Simulation summary

We ran PBEsol on r²SCAN geometries on Rh on Pt's site at the intrinsic stacking fault on (111) in Pt (Fm-3m) (remark: not checked against measurements; this method finds another magnetic state) and found that its E_seg at the site nearest the fault plane, negative for binding is 0.020 eV and its minimum segregation energy among sites near the fault, negative if attractive is -0.015 eV. When Ge substituting for Al next to Y substituting for Al in wurtzite AlN (P63mc) (charge 0, spin 1/2, about C1 symmetry, nucleus: Ge with 4 N at 1.91 to 1.96 Å, part of the defect and with the most spin) is calculated with DD-PBE0 on HSE06 geometries (remark: this charge is never the stable one), the Voronoi spin population of the atom is 0.274 electrons. We ran HSE06-D3(BJ)//r²SCAN+rVV10 on the reaction Al(CF3COO)2* + F* → Al vacancy + AlF(CF3COO)2(g) at a top Al atom (originally bonded to 5 F) on surface site with coordination number 5 on α-AlF3(01-12) (simulation cell with a 1.92 nm² cross-section parallel to the surface) (remark: not checked against measurements; a state may be metastable) and found that its E_des of the etch product is 5.64 eV. We ran DD-PBE0 on r²SCAN geometries on an extra thallium atom in porous organosilicate glass (SiCOH) with a 2:3 methyl-to-Si ratio (+1 charge state, Fermi level at the middle of the gap, averaged over supercells using the most stable site in each) (remark: not checked against measurements; the glass is a bond-switching model) and found that its solution energy referenced to the isolated Tl atom is -2.13 eV.